First-principles data

transition-state theory on PBE0-D3(BJ) run on gas-phase reaction Zn(NEtMe)2 + NH3 → Zn(NH2)(NEtMe) + HNEtMe (remark: not checked against measurements; the saddle lies below the separated products; the barrier from the reactants' complex may be much higher) finished: log10 of the rate per molecule in s⁻¹ at a co-reactant partial pressure of 100 Pa and 200 °C = 2.4, log10 of the rate per molecule in s⁻¹ at a co-reactant partial pressure of 100 Pa and 300 °C = 2.4, log10 of the rate per molecule in s⁻¹ at a co-reactant partial pressure of 100 Pa and 400 °C = 2.4
transition-state theory on r2SCAN-D4//PBE0-D3(BJ) run on gas-phase reaction SiHCl3 + NH3 → SiHCl2(NH2) + HCl (remark: not checked against measurements; the barrier from the reactants' complex may be much higher) finished: log10 of the rate per molecule in s⁻¹ at a co-reactant partial pressure of 100 Pa and 200 °C = -2.5, log10 of the rate per molecule in s⁻¹ at a co-reactant partial pressure of 100 Pa and 300 °C = -1.6, log10 of the rate per molecule in s⁻¹ at a co-reactant partial pressure of 100 Pa and 400 °C = -1.0
transition-state theory on ωB97M(2)//PBE0-D3(BJ) run on the gas-phase reaction SiMe(NMe2)3 + NH3 → Si(NH2)(NMe2)3 + CH4 (remark: not checked against measurements; the barrier from the reactants' complex may be much higher) finished: log10 of the rate per molecule in s⁻¹ at a co-reactant partial pressure of 100 Pa and 200 °C = -24.2, log10 of the rate per molecule in s⁻¹ at a co-reactant partial pressure of 100 Pa and 300 °C = -19.6, log10 of the rate per molecule in s⁻¹ at a co-reactant partial pressure of 100 Pa and 400 °C = -16.3
transition-state theory on ωB97M-V//PBE0-D3(BJ) run on gas-phase reaction VBr4 + H2O → VBr3(OH) + HBr (remark: not checked against measurements; the barrier from the reactants' complex may be much higher) finished: log10 of the rate per molecule in s⁻¹ at a co-reactant partial pressure of 100 Pa and 200 °C = -1.8, log10 of the rate per molecule in s⁻¹ at a co-reactant partial pressure of 100 Pa and 300 °C = -0.9, log10 of the rate per molecule in s⁻¹ at a co-reactant partial pressure of 100 Pa and 400 °C = -0.3
transition-state theory on ωB97M-V//PBE0-D3(BJ) run on the gas-phase reaction SiH3(NiPr2) + HF → SiH3F + HNiPr2 (remark: not checked against measurements; the barrier from the reactants' complex may be much higher) finished: log10 of the rate per molecule in s⁻¹ at a co-reactant partial pressure of 100 Pa and 200 °C = 0.9, log10 of the rate per molecule in s⁻¹ at a co-reactant partial pressure of 100 Pa and 300 °C = 1.1, log10 of the rate per molecule in s⁻¹ at a co-reactant partial pressure of 100 Pa and 400 °C = 1.2
transition-state theory on ωB97M(2)//PBE0-D3(BJ) run on gas-phase reaction P(NMe2)3 + H2O → P(NMe2)2(OH) + HNMe2 (remark: not checked against measurements; the barrier from the reactants' complex may be much higher) finished: log10 of the rate per molecule in s⁻¹ at a co-reactant partial pressure of 100 Pa and 200 °C = -12.1, log10 of the rate per molecule in s⁻¹ at a co-reactant partial pressure of 100 Pa and 300 °C = -9.6, log10 of the rate per molecule in s⁻¹ at a co-reactant partial pressure of 100 Pa and 400 °C = -7.9
transition-state theory on ωB97M-V//PBE0-D3(BJ) run on gas-phase reaction Nb(OEt)5 + NH3 → Nb(NH2)(OEt)4 + EtOH (remark: not checked against measurements; the saddle lies below the separated products; the barrier from the reactants' complex may be much higher) finished: log10 of the rate per molecule in s⁻¹ at a co-reactant partial pressure of 100 Pa and 200 °C = -0.6, log10 of the rate per molecule in s⁻¹ at a co-reactant partial pressure of 100 Pa and 300 °C = -0.2, log10 of the rate per molecule in s⁻¹ at a co-reactant partial pressure of 100 Pa and 400 °C = 0.2
transition-state theory on ωB97M-V//PBE0-D3(BJ) run on gas-phase reaction InMe2Cl + H2O → InMeCl(OH) + CH4 (remark: not checked against measurements; the barrier from the reactants' complex may be much higher) finished: log10 of the rate per molecule in s⁻¹ at a co-reactant partial pressure of 100 Pa and 200 °C = -3.8, log10 of the rate per molecule in s⁻¹ at a co-reactant partial pressure of 100 Pa and 300 °C = -2.6, log10 of the rate per molecule in s⁻¹ at a co-reactant partial pressure of 100 Pa and 400 °C = -1.7
transition-state theory on ωB97M-V//PBE0-D3(BJ) run on gas-phase reaction Al(OtBu)3 + H2S → Al(OtBu)2(SH) + tBuOH (remark: not checked against measurements; the saddle lies below the separated products; the reactants first form a complex; the barrier from the reactants' complex may be much higher) finished: log10 of the rate per molecule in s⁻¹ at a co-reactant partial pressure of 100 Pa and 200 °C = 4.5, log10 of the rate per molecule in s⁻¹ at a co-reactant partial pressure of 100 Pa and 300 °C = 4.1, log10 of the rate per molecule in s⁻¹ at a co-reactant partial pressure of 100 Pa and 400 °C = 3.9
transition-state theory on ωB97M(2)//PBE0-D3(BJ) run on gas-phase reaction CoCp(chd) + NH3 → Co(NH2)(chd) + CpH, chd: 1,3-cyclohexadiene (remark: not checked against measurements; the saddle lies below the separated products; far from the other functionals; a ground state's spin is unsure; the products need a change of spin; the barrier from the reactants' complex may be much higher) finished: log10 of the rate per molecule in s⁻¹ at a co-reactant partial pressure of 100 Pa and 200 °C = -30.4, log10 of the rate per molecule in s⁻¹ at a co-reactant partial pressure of 100 Pa and 300 °C = -23.4, log10 of the rate per molecule in s⁻¹ at a co-reactant partial pressure of 100 Pa and 400 °C = -19.2
transition-state theory on CCSD(T)//ωB97M-V run on gas-phase reaction TiCp2Me2 + H2 → TiCp2HMe + CH4 (remark: not checked against measurements) finished: log10 of the rate per molecule in s⁻¹ at a co-reactant partial pressure of 100 Pa and 200 °C = -6.4, log10 of the rate per molecule in s⁻¹ at a co-reactant partial pressure of 100 Pa and 300 °C = -4.8, log10 of the rate per molecule in s⁻¹ at a co-reactant partial pressure of 100 Pa and 400 °C = -3.6
transition-state theory on CCSD(T)//PBE0-D3(BJ) run on the gas-phase reaction Al(OMe)3 + H2O → Al(OH)(OMe)2 + MeOH (remark: not checked against measurements; the saddle lies below the separated products; the reactants first form a complex; the barrier from the reactants' complex may be much higher) finished: log10 of the rate per molecule in s⁻¹ at a co-reactant partial pressure of 100 Pa and 400 °C = 6.9